HSE06 hybrid DFT gives a sheet of WS2 a calculated band gap of 2.5 eV.
DFT (PBE) gives SbAlP2 in R3m a density of 3.263 g/cm³, a mean distance to the nearest neighbour of 2.440 Å, a lattice constant a of 3.881 Å, a lattice constant c of 24.66 Å and a mean distance from the Sb site to its 4 nearest neighbours of 2.911 Å.
DFT (PBEsol) predicts that In2Al4NP5 in Cm (uniaxial strain ε = +1.5% along [100]) has a calculated band gap of 0.0 eV.
DFT (PBE) predicts that ordered Si0.5Sn0.5 in P63mc has a shear modulus (Hill average) of 37.02 GPa, a Young's modulus (Hill average) of 90.91 GPa, an elastic constant C11 of 110.6 GPa, an elastic constant C12 of 32.82 GPa, an elastic constant C13 of 21.99 GPa and an elastic constant C33 of 126.0 GPa.
MACE-MPA-0 (machine-learned potential) predicts that AuPSn2O6 in Pmm2 has a volume of 14 Å³/atom.
PET-OMat-S (machine-learned potential) gives moissanite-6H (SiC) (+1.2% isotropic strain within the (11-20) plane) an energy relative to the unstrained cell of 4.833 meV/atom and a mean in-plane stress, positive in tension of 6.084 GPa.
DFT (PBEsol) gives Ti2V2Mn2FeCo in P4mm (uniaxial strain ε = -1% along [001]) a lattice constant a of 4.082 Å, a lattice constant c of 5.710 Å, a density of 7.371 g/cm³, a mean distance to the nearest neighbour of 2.467 Å, a shortest distance from Co to its first shell of neighbours of 2.491 Å and a longest distance from Co to its first shell of neighbours of 2.954 Å.
DFT (PBEsol) predicts that ordered Cd0.75Zn0.25Te in P-43m has a volume of 33 Å³/atom.
SevenNet-l3i5 (machine-learned potential) gives MgSn4O5 in P63mc (remark: doubtful: it relaxed to a cell whose proportions differ from the given one's by over 8%; without LO-TO splitting) a highest zone-center phonon of 547 cm-1.
PET-OMat-S (machine-learned potential) gives Mo2RuN3 in P-6m2 a volume of 10 Å³/atom.
PET-OMat-S (machine-learned potential) predicts that Fe3Pt2Mn3 in P-4m2 (remark: not the ground state) has a shear modulus (Hill average) of 73.73 GPa, a Young's modulus (Hill average) of 181.1 GPa, an elastic constant C11 of 174.4 GPa, an elastic constant C12 of 92.68 GPa, an elastic constant C13 of 80.54 GPa and an elastic constant C33 of 148.7 GPa.
r2SCAN meta-GGA predicts that EuCdZnP2 in P3m1 has a magnetic moment of 1.4 μB/atom.